Simulation summary

According to PBE+D3(BJ), SbNbN2Cl2 [R3m] has a shear modulus (VRH average) of 16.78 GPa, an aggregate Young's modulus Y (VRH) of 44.74 GPa, a single-crystal elastic constant C11 of 102.6 GPa, a single-crystal elastic constant C12 of 44.27 GPa, a single-crystal elastic constant C13 of 29.38 GPa and a single-crystal elastic constant C33 of 41.86 GPa. According to PET-OMAD-S (machine-learned potential), ordered In0.5Ga0.25Al0.25Sb0.25As0.75 [Cm] has a shear modulus (VRH average) of 25.59 GPa, an aggregate Young's modulus Y (VRH) of 66.11 GPa, a maximum zone-centre phonon frequency ω_max of the modelled cell of 324.6 cm-1 and a mixing enthalpy with respect to Cm In2GaAlSb4 and Cm In2GaAlAs4 of 26.46 meV atom⁻¹. According to SevenNet-0 (machine-learned potential), ordered SnAs0.25P0.75 [Pm-3m] has a shear modulus (VRH average) of 36.45 GPa, an aggregate Young's modulus Y (VRH) of 92.11 GPa, a maximum zone-centre phonon frequency ω_max of the modelled cell of 162.9 cm-1, a mixing enthalpy with respect to Fm-3m SnP and Fm-3m SnAs of 17.60 meV atom⁻¹, a polycrystalline Poisson's ratio ν (Hill average) of 0.264 and a speed of sound (longitudinal, polycrystalline) of 4.364 km/s. According to EAM (force field), CoPtNi [P4/nmm] has a shear modulus (VRH average) of 56.40 GPa, an aggregate Young's modulus Y (VRH) of 154.1 GPa, a single-crystal elastic constant C11 of 292.0 GPa, a single-crystal elastic constant C12 of 138.5 GPa, a single-crystal elastic constant C13 of 175.1 GPa and a single-crystal elastic constant C33 of 196.1 GPa. According to CHGNet 0.3.0 (machine-learned potential), Li2CoTiO4 [C2/m] has a shear modulus (VRH average) of 27.72 GPa, an aggregate Young's modulus Y (VRH) of 75.07 GPa, a polycrystalline Poisson's ratio ν (Hill average) of 0.354, a speed of sound (longitudinal, polycrystalline) of 5.476 km/s, a polycrystalline shear wave velocity of 2.602 km/s and an elastic-constant Debye temperature TD of 413.5 K. According to SevenNet-l3i5 (machine-learned potential), ordered Ta0.25Nb0.75O2 [Cmmm] has a shear modulus (VRH average) of 67.84 GPa and an aggregate Young's modulus Y (VRH) of 185.5 GPa. According to EAM (force field), Fe3Co2Ni [Cmmm] (remark: doubtful: it relaxed to a cell whose proportions differ from the given one's by over 8%) has a shear modulus (VRH average) of 59.16 GPa, an aggregate Young's modulus Y (VRH) of 158.8 GPa, a polycrystalline Poisson's ratio ν (Hill average) of 0.342, a speed of sound (longitudinal, polycrystalline) of 5.435 km/s, a polycrystalline shear wave velocity of 2.664 km/s and an elastic-constant Debye temperature TD of 395.5 K. According to MEAM (force field), MnFe2Co [Cmmm] has a shear modulus (VRH average) of 70.10 GPa, an aggregate Young's modulus Y (VRH) of 186.0 GPa, a polycrystalline Poisson's ratio ν (Hill average) of 0.326, a speed of sound (longitudinal, polycrystalline) of 5.829 km/s, a polycrystalline shear wave velocity of 2.959 km/s and an elastic-constant Debye temperature TD of 435.0 K. According to MACE-MPA-0 (machine-learned potential), V3RuCo2Si3 [Imm2] has a shear modulus (VRH average) of 31.55 GPa and an aggregate Young's modulus Y (VRH) of 87.91 GPa. According to GFN1-xTB (tight binding), HfGeSi4N8 [Pm] has a shear modulus (VRH average) of 41.25 GPa, an aggregate Young's modulus Y (VRH) of 111.6 GPa, a maximum zone-centre phonon frequency ω_max of the modelled cell of 983.2 cm-1, a polycrystalline Poisson's ratio ν (Hill average) of 0.352, a speed of sound (longitudinal, polycrystalline) of 6.251 km/s and a polycrystalline shear wave velocity of 2.985 km/s. According to SevenNet-0 (machine-learned potential), Hf6In5 [P63/mmc] has a shear modulus (VRH average) of 25.58 GPa, an aggregate Young's modulus Y (VRH) of 70.48 GPa, a single-crystal elastic constant C11 of 123.1 GPa, a single-crystal elastic constant C12 of 77.07 GPa, a single-crystal elastic constant C13 of 81.99 GPa and a single-crystal elastic constant C33 of 140.7 GPa. At the PET-OMat-S (machine-learned potential) level, HfNb2CN2 [Imm2] shows a shear modulus (VRH average) of 135.4 GPa and an aggregate Young's modulus Y (VRH) of 348.1 GPa.